Calculated properties

Calculations on HgCd2ZnO4(11-20) surface (space group P3m1, no. 156) (5.2 Å film) with DFT-PBEsol yield a nearest-neighbor distance averaged over all atoms of 1.999 angstrom, an extent of the slab's atomic coordinates along the surface normal of 3.565 angstrom and a shortest interatomic distance d_min of 1.833 angstrom.